Computed values

Task: estimate the r2SCAN+rVV10 result for TlPdSe (C2/m).
Answer: principal component of the electric field gradient at the thallium site -18.5 ×10²¹ V/m², (Vxx − Vyy)/Vzz at the Tl site 0.35, principal component of the electric field gradient at the selenium site -7.29 ×10²¹ V/m² and (Vxx − Vyy)/Vzz at the Se site 0.29

Q: What does r2SCAN+rVV10 give for Tl3Bi3NpS8 (R-3m)?
A: The principal component of the electric field gradient at the thallium site is -7.43 ×10²¹ V/m², the (Vxx − Vyy)/Vzz at the Tl site is 0.21, the principal component of the electric field gradient at the bismuth site is 6.06 ×10²¹ V/m², the (Vxx − Vyy)/Vzz at the Bi site is 0.82, the Bi NQCC (absolute value) is 61.9 MHz and the highest pure quadrupole resonance frequency of bismuth is 9.73 MHz.

Task: estimate the r2SCAN result for WC-type CrC (P6̄m2).
Answer: principal component of the electric field gradient at the chromium site -3.89 ×10²¹ V/m², (Vxx − Vyy)/Vzz at the Cr site 0.00, Cr NQCC (absolute value) 14.1 MHz, highest pure quadrupole resonance frequency of chromium 7.05 MHz, principal component of the electric field gradient at the carbon site -0.13 ×10²¹ V/m² and (Vxx − Vyy)/Vzz at the C site 0.00

Task: estimate the r2SCAN result for Mg₂In₃CrS₈ (R3̄m).
Answer: principal component of the electric field gradient at the magnesium site 0.171 ×10²¹ V/m², (Vxx − Vyy)/Vzz at the Mg site 0.00, Mg NQCC (absolute value) 0.823 MHz, highest pure quadrupole resonance frequency of magnesium 0.247 MHz, principal component of the electric field gradient at the indium site 2.42 ×10²¹ V/m² and (Vxx − Vyy)/Vzz at the In site 0.67

Task: estimate the r2SCAN+rVV10 result for La₂SnI₈ (C2/m).
Answer: principal component of the electric field gradient at the lanthanum site -4.73 ×10²¹ V/m², (Vxx − Vyy)/Vzz at the La site 0.62, La NQCC (absolute value) 23.6 MHz, highest pure quadrupole resonance frequency of lanthanum 4.85 MHz, principal component of the electric field gradient at the tin site 4.73 ×10²¹ V/m² and (Vxx − Vyy)/Vzz at the Sn site 0.14

Q: What does r2SCAN give for Cr3Al (Immm)?
A: The principal component of the electric field gradient at the aluminum site is -0.60 ×10²¹ V/m², the (Vxx − Vyy)/Vzz at the Al site is 0.97, the Al NQCC (absolute value) is 2.12 MHz and the highest pure quadrupole resonance frequency of aluminum is 0.563 MHz.

Q: What does r2SCAN give for Y₂Pt₄SnSi₃ (P4̄m2)?
A: The principal component of the electric field gradient at the yttrium site is 4.04 ×10²¹ V/m², the (Vxx − Vyy)/Vzz at the Y site is 0.09, the principal component of the electric field gradient at the tin site is -12.3 ×10²¹ V/m² and the (Vxx − Vyy)/Vzz at the Sn site is 0.00.

Q: What does r2SCAN+U give for InAlVF₆ (P312)?
A: The principal component of the electric field gradient at the indium site is -2.93 ×10²¹ V/m², the (Vxx − Vyy)/Vzz at the In site is 0.00, the In NQCC (absolute value) is 54.7 MHz, the highest pure quadrupole resonance frequency of indium is 9.12 MHz, the principal component of the electric field gradient at the aluminum site is 0.31 ×10²¹ V/m² and the (Vxx − Vyy)/Vzz at the Al site is 0.00.

Task: estimate the r2SCAN+rVV10 result for AgTaTe₄ (P1̄).
Answer: principal component of the electric field gradient at the silver site -9.62 ×10²¹ V/m², (Vxx − Vyy)/Vzz at the Ag site 0.80, principal component of the electric field gradient at the tantalum site -9.15 ×10²¹ V/m², (Vxx − Vyy)/Vzz at the Ta site 0.71, Ta NQCC (absolute value) 702 MHz and highest pure quadrupole resonance frequency of tantalum 142 MHz

Q: What does r2SCAN give for Y₂AgSi₃ (Fmmm)?
A: The principal component of the electric field gradient at the silver site is 3.73 ×10²¹ V/m² and the (Vxx − Vyy)/Vzz at the Ag site is 0.19.

Q: What does r2SCAN give for FrTaN₂ (I4̄2d)?
A: The principal component of the electric field gradient at the francium site is 0.24 ×10²¹ V/m², the (Vxx − Vyy)/Vzz at the Fr site is 0.00, the principal component of the electric field gradient at the tantalum site is 0.146 ×10²¹ V/m², the (Vxx − Vyy)/Vzz at the Ta site is 0.00, the Ta NQCC (absolute value) is 11.2 MHz and the highest pure quadrupole resonance frequency of tantalum is 2.40 MHz.

Task: estimate the r2SCAN+rVV10 result for C₈H₈Br₂CoN₂S₂ (C2/c).
Answer: principal component of the electric field gradient at the bromine site 17.4 ×10²¹ V/m², (Vxx − Vyy)/Vzz at the Br site 0.17, Br NQCC (absolute value) 130 MHz and highest pure quadrupole resonance frequency of bromine 65.4 MHz

Task: estimate the r2SCAN+rVV10 result for Ca₆CuN (C2/m).
Answer: principal component of the electric field gradient at the copper site 2.50 ×10²¹ V/m², (Vxx − Vyy)/Vzz at the Cu site 0.33, Cu NQCC (absolute value) 13.3 MHz, highest pure quadrupole resonance frequency of copper 6.78 MHz, principal component of the electric field gradient at the nitrogen site 0.39 ×10²¹ V/m² and (Vxx − Vyy)/Vzz at the N site 0.75

Q: What does r2SCAN give for Cs₂MnRhH₆ (P3̄m1)?
A: The principal component of the electric field gradient at the cesium site is 7.39 ×10²¹ V/m², the (Vxx − Vyy)/Vzz at the Cs site is 0.13, the Cs NQCC (absolute value) is 0.613 MHz, the highest pure quadrupole resonance frequency of cesium is 0.131 MHz, the principal component of the electric field gradient at the manganese site is -10.4 ×10²¹ V/m² and the (Vxx − Vyy)/Vzz at the Mn site is 0.02.

Q: What does r2SCAN give for Y₆Zn₅Al (Cmmm)?
A: The principal component of the electric field gradient at the aluminum site is -0.36 ×10²¹ V/m², the (Vxx − Vyy)/Vzz at the Al site is 0.20, the Al NQCC (absolute value) is 1.27 MHz and the highest pure quadrupole resonance frequency of aluminum is 0.378 MHz.

Task: estimate the r2SCAN result for PrPS (Pnma).
Answer: principal component of the electric field gradient at the phosphorus site -11.1 ×10²¹ V/m² and (Vxx − Vyy)/Vzz at the P site 0.67